At the RPBE//rev-vdW-DF2 level, the reaction AlH2(acac)* → AlH(acac)* + H* on Al/Ru-terminated RuAl(110) (acac: acetylacetonate) (remark: this method puts whole depositions too far uphill) shows a reaction energy relative to isolated adsorbed species, without coadsorbate interactions of 0.18 eV.
At the RPBE//r2SCAN+rVV10 level, the reaction Br* + H* → HBr(g) (recombinative desorption) at two neighbouring rebonded atoms at a step's foot (Si-Br and Ge-H) on otherwise H-covered Si(001)-(2×1) with SB steps (rebonded) (in-plane supercell area 4.73 nm²) (remark: not checked against measurements) shows a reaction energy to the separated products of 2.44 eV.
At the optB88-vdW//rev-vdW-DF2 level, the conversion of adsorbed HCOOH and adsorbed fluorine into adsorbed HCOO and adsorbed HF on Ir(100) (remark: not checked against measurements) shows a reaction energy relative to isolated adsorbed species, without coadsorbate interactions of -0.33 eV.
At the optB88-vdW//rev-vdW-DF2 level, the conversion of adsorbed H$_{2}$O and adsorbed fluorine into adsorbed HF and adsorbed OH on Pt(111) (remark: not checked against measurements) shows a reaction energy relative to isolated adsorbed species, without coadsorbate interactions of 0.13 eV.